First-principles data

Calculations on the vapor-phase ligand metathesis of Ga(CH3)3 with SiCl4 giving Ga(CH3)2Cl and SiCl3CH3 with transition-state theory with Eckart tunneling on CCSD(T)//ωB97X-D3(BJ) (remark: not checked against measurements; its basis overbinds saddles with such heavy atoms, so the barrier is probably too low) yield a log₁₀ of the rate coefficient in cm³ molecule⁻¹ s⁻¹ at 100 °C in the high-pressure limit of -30.9, a log₁₀ of the rate coefficient in cm³ molecule⁻¹ s⁻¹ at 200 °C in the high-pressure limit of -27.6, a log₁₀ of the rate coefficient in cm³ molecule⁻¹ s⁻¹ at 300 °C in the high-pressure limit of -25.3 and a log₁₀ of the rate coefficient in cm³ molecule⁻¹ s⁻¹ at 400 °C in the high-pressure limit of -23.7. With transition-state theory with Eckart tunneling on ωB97M-V//ωB97X-D3(BJ), we obtain for the gas-phase reaction SiCl(CH3)3 + cyclo[NHSiH2NHSiH2] → Si(CH3)3(cyclo[NSiH2NHSiH2]) + HCl (second reactant: a molecular model of a silazane ring of two Si; surface modeled: silicon nitride) (remark: not checked against measurements; a structure keeps a stray imaginary mode) a log₁₀ of the rate coefficient in cm³ molecule⁻¹ s⁻¹ at 100 °C in the high-pressure limit of -30.7, a log₁₀ of the rate coefficient in cm³ molecule⁻¹ s⁻¹ at 200 °C in the high-pressure limit of -27.5, a log₁₀ of the rate coefficient in cm³ molecule⁻¹ s⁻¹ at 300 °C in the high-pressure limit of -25.4 and a log₁₀ of the rate coefficient in cm³ molecule⁻¹ s⁻¹ at 400 °C in the high-pressure limit of -23.9. Calculations on the gas-phase reaction Si(CH3)2(N(CH3)2)2 + cyclo[NHSiH2NHSiH2] → Si(CH3)2(N(CH3)2)(NHSiH2NHSiH2N(CH3)2) (second reactant: a molecular model of a silazane ring of two Si; surface modeled: silicon nitride) with transition-state theory with Eckart tunneling on PW6B95-D3(BJ)//ωB97X-D3(BJ) (remark: not checked against measurements; a structure keeps a stray imaginary mode) yield a log₁₀ of the rate coefficient in cm³ molecule⁻¹ s⁻¹ at 100 °C in the high-pressure limit of -23.6, a log₁₀ of the rate coefficient in cm³ molecule⁻¹ s⁻¹ at 200 °C in the high-pressure limit of -22.2, a log₁₀ of the rate coefficient in cm³ molecule⁻¹ s⁻¹ at 300 °C in the high-pressure limit of -21.3 and a log₁₀ of the rate coefficient in cm³ molecule⁻¹ s⁻¹ at 400 °C in the high-pressure limit of -20.6. With transition-state theory with Eckart tunneling on PW6B95-D3(BJ)//ωB97X-D3(BJ), we obtain for the gas-phase abstraction Mo(PhEt)2 + OH → Mo(cyclo[C(CHCH3)CHCHCHCHCH])(PhEt) + H2O (PhEt: ethylbenzene) (remark: not checked against measurements; in ωB97M-V at 300 °C it's limited by collisions, so only an upper bound; overstated, as the saddle lies below the reactants) a log₁₀ of the rate coefficient in cm³ molecule⁻¹ s⁻¹ at 100 °C in the high-pressure limit of -9.3, a log₁₀ of the rate coefficient in cm³ molecule⁻¹ s⁻¹ at 200 °C in the high-pressure limit of -9.2, a log₁₀ of the rate coefficient in cm³ molecule⁻¹ s⁻¹ at 300 °C in the high-pressure limit of -9.2 and a log₁₀ of the rate coefficient in cm³ molecule⁻¹ s⁻¹ at 400 °C in the high-pressure limit of -9.1. With transition-state theory with Eckart tunneling on PBE0-D3(BJ)//ωB97X-D3(BJ), we obtain for the gas-phase ligand exchange Ni(EtCp)2 + AlH3 → NiH(EtCp) + AlH2(EtCp) (remark: not checked against measurements; in ωB97M-V at 300 °C it's limited by the products' separation, so only an upper bound; overstated, as the saddle lies below the reactants) a log₁₀ of the rate coefficient in cm³ molecule⁻¹ s⁻¹ at 100 °C in the high-pressure limit of -17.0, a log₁₀ of the rate coefficient in cm³ molecule⁻¹ s⁻¹ at 200 °C in the high-pressure limit of -14.8, a log₁₀ of the rate coefficient in cm³ molecule⁻¹ s⁻¹ at 300 °C in the high-pressure limit of -13.4 and a log₁₀ of the rate coefficient in cm³ molecule⁻¹ s⁻¹ at 400 °C in the high-pressure limit of -13.1. With transition-state theory with Eckart tunneling on CCSD(T)//ωB97X-D3(BJ), we obtain for the vapor-phase ligand metathesis of SiH2Cl2 with Al(CH3)3 giving SiHCl2CH3 and AlH(CH3)2 (remark: not checked against measurements) a log₁₀ of the rate coefficient in cm³ molecule⁻¹ s⁻¹ at 100 °C in the high-pressure limit of -25.5, a log₁₀ of the rate coefficient in cm³ molecule⁻¹ s⁻¹ at 200 °C in the high-pressure limit of -23.3, a log₁₀ of the rate coefficient in cm³ molecule⁻¹ s⁻¹ at 300 °C in the high-pressure limit of -21.9 and a log₁₀ of the rate coefficient in cm³ molecule⁻¹ s⁻¹ at 400 °C in the high-pressure limit of -20.8. Calculations on the gas-phase oxidative addition of CH4 to RhCl(CO)2 to form RhH(CH3)Cl(CO)2 with transition-state theory with Eckart tunneling on PBE0-D3(BJ)//ωB97X-D3(BJ) (remark: the same calculation in ωB97M-V missed its lab check on rates; may be far slower at low pressure) yield a log₁₀ of the rate coefficient in cm³ molecule⁻¹ s⁻¹ at 100 °C in the high-pressure limit of -22.3, a log₁₀ of the rate coefficient in cm³ molecule⁻¹ s⁻¹ at 200 °C in the high-pressure limit of -20.3, a log₁₀ of the rate coefficient in cm³ molecule⁻¹ s⁻¹ at 300 °C in the high-pressure limit of -18.9 and a log₁₀ of the rate coefficient in cm³ molecule⁻¹ s⁻¹ at 400 °C in the high-pressure limit of -18.0. With transition-state theory with Eckart tunneling on CCSD(T)//ωB97X-D3(BJ), we obtain for the gas-phase abstraction reaction of H atoms with AlCl3 to give AlCl2 and HCl (remark: this method's rates of abstraction were about tenfold off measurements) a log₁₀ of the rate coefficient in cm³ molecule⁻¹ s⁻¹ at 100 °C in the high-pressure limit of -19.3, a log₁₀ of the rate coefficient in cm³ molecule⁻¹ s⁻¹ at 200 °C in the high-pressure limit of -17.4, a log₁₀ of the rate coefficient in cm³ molecule⁻¹ s⁻¹ at 300 °C in the high-pressure limit of -16.1 and a log₁₀ of the rate coefficient in cm³ molecule⁻¹ s⁻¹ at 400 °C in the high-pressure limit of -15.2.